crystal  space group  system  theory  remark  result
Pt$_{4}$SSe$_{4}$Te$_{3}$  Cm  neutral platinum vacancy (V$_{\mathrm{Pt}}$) (next to 5 Se and 1 Te), 24-atom supercell  rev-vdW-DF2  -  density of states within about 0.4 eV of the Fermi level 0.351 states/eV per atom
YMg$_{15}$  P$\bar{6}$m2  -  HSE06  -  density of states within about 0.4 eV of the Fermi level 0.402 states/eV per atom
Ni$_{12}$Pd$_{2}$Ge$_{7}$  P$\bar{6}$  neutral germanium vacancy (V$_{\mathrm{Ge}}$) (site 1 of 3), 42-atom supercell  r2SCAN+rVV10  -  density of states within about 0.4 eV of the Fermi level 0.566 states/eV per atom
WV2IrO8  Imm2  -  EV93  -  density of states within about 0.4 eV of the Fermi level 0.308 states/eV per atom; spin polarisation near the Fermi level 63.77 %; largest spin moment on one atom 1.406 μB
L12 PtFe$_{3}$  Pm$\bar{3}$m  gallium on the iron site (Ga$_{\mathrm{Fe}}$), 1 of 24 replaced  r2SCAN  doubtful: the cells may differ in a second way, such as a distortion that only some of them made, so their differences needn't come from the stated change  density of states within about 0.4 eV of the Fermi level 0.699 states/eV per atom; spin polarisation near the Fermi level -69.25 %; net spin moment of the cell 70.94 μB; largest spin moment on one atom 3.189 μB
Sn$_{2}$NbZrTe$_{7}$Se  Pm  -  rev-vdW-DF2  -  density of states within about 0.4 eV of the Fermi level 0.495 states/eV per atom; energy of mixing from ZrNbSn2Te8 and ZrNbSn2Se8 in the Pm structure -10.90 meV/atom
In4Bi3  R-3  neutral Bi-on-In antisite (site 1 of 3), 28-atom cell  HSE06  -  density of states within about 0.4 eV of the Fermi level 0.428 states/eV per atom
BiCoLa$_{2}$Ca  P2/m  barium on the lanthanum site (Ba$_{\mathrm{La}}$), 1 of 12 replaced  vdW-DF-C09  -  density of states within about 0.4 eV of the Fermi level 0.597 states/eV per atom